Computed values

- Ga-Zn-O in the amorphous phase (Ga:Zn at. ratio 1:5), H atom (neighbours Zn at 1.67 Å (which has 3 O), Zn at 1.69 Å (3 O); nearest O at 2.79 and 2.87 Å) at an O vacancy holding one H (charge 0; as H on metal; the missing O was bonded to 1 Ga and 2 Zn; nearest metals Ga at 1.8 Å, Zn at 1.9 Å, Zn at 1.9 Å, Zn at 3.2 Å and Zn at 3.3 Å): r²SCAN (remark: not checked against measurements; a learned potential made the glass; it may ionize in a larger cell; this form is never the stable one in HSE06) ¹H isotropic hyperfine coupling constant 138 MHz, weakest principal hyperfine coupling to the hydrogen-1 nucleus 135 MHz, principal ¹H hyperfine coupling constant of intermediate magnitude 136 MHz, principal ¹H hyperfine coupling constant of greatest magnitude 145 MHz
- In-Zn-O in the amorphous phase (In:Zn at. ratio 1:5), H atom (neighbours Zn at 1.69 Å (which has 3 O), Zn at 1.76 Å (4 O); nearest O at 2.41 and 2.55 Å) at an O vacancy with one H 2.7 Å away (charge 0; as H on metal; the missing O was bonded to 1 In and 2 Zn; the metals nearest to the vacant site are In at 1.7 Å, Zn at 2.2 Å, Zn at 2.5 Å, Zn at 2.6 Å and Zn at 3.1 Å): LAK on r²SCAN geometries (remark: not checked against measurements; a learned potential made the glass; this form is never the stable one in HSE06) ¹H isotropic hyperfine coupling constant 59.5 MHz, weakest principal hyperfine coupling to the hydrogen-1 nucleus 58.0 MHz, principal ¹H hyperfine coupling constant of intermediate magnitude 58.4 MHz, principal ¹H hyperfine coupling constant of greatest magnitude 62.2 MHz
- In-Ga-O in the amorphous phase (In:Ga at. ratio 1:1), H atom (neighbours Ga at 1.63 Å (which has 3 O), In at 1.99 Å (4 O); nearest O at 2.45 and 2.65 Å) at an O vacancy holding one H (charge 0; as H on metal; the missing O was bonded to 1 In and 2 Ga; nearest metals In at 2.1 Å, Ga at 2.1 Å, Ga at 2.2 Å, Ga at 3.1 Å and In at 3.4 Å): HSE06 on r²SCAN geometries (remark: not checked against measurements; a learned potential made the glass; this form is never the stable one in HSE06) ¹H isotropic hyperfine coupling constant 19.6 MHz, weakest principal hyperfine coupling to the hydrogen-1 nucleus 17.1 MHz, principal ¹H hyperfine coupling constant of intermediate magnitude 17.7 MHz, principal ¹H hyperfine coupling constant of greatest magnitude 24.1 MHz